Compound	Case	Functional	Remark	Result
free-standing (011)-oriented film of polar orthorhombic HfO₂ (Pmn21, 5 cation layers thick)	planes indexed in a 3.4 Å × 5.1 Å × 3.8 Å cell, F⁻ adsorbates (positive face) and O-site F (negative face), each at a coverage of 1 per 43 Å² cell	one-shot HSE06 on r2SCAN+rVV10 orbitals and geometries	not checked against measurements; includes the effect of the field from its faces' net charge; it may have no barrier to the lower form; rough, as the bare film leaves this phase; only metastable	energy change from the bare film (per pair of charges put on the faces, taking up HF and giving off H2O, negative if favorable) -0.029 eV
free-standing (001) slab of polar orthorhombic (Pca21) Hf₀.₅Zr₀.₅O₂ with 12 cation layers	polarization along the c axis, alternating Hf/Zr layers, OH⁻ added to the positive side and H⁺ to the negative side, 1 of each per 26 Å² surface cell	r2SCAN on r2SCAN+rVV10 geometries	not checked against measurements; rough, as the bare film leaves this phase	energy change from the bare film (per pair of charges put on the faces, taking up H2O, negative if favorable) -1.412 eV
free-standing (011) slab of polar orthorhombic (Pca21) ZrO₂ with 8 cation layers	c-axis polarization, per 38 Å² cell: 2 extra F⁻ on the positive side, 2 F in place of O on the negative side	r2SCAN+rVV10	not checked against measurements; includes the effect of the field from its faces' net charge; it may have no barrier to the lower form; rough, as the bare film leaves this phase; only metastable	energy change from the bare film (per pair of charges put on the faces, taking up HF and giving off H2O, negative if favorable) -1.935 eV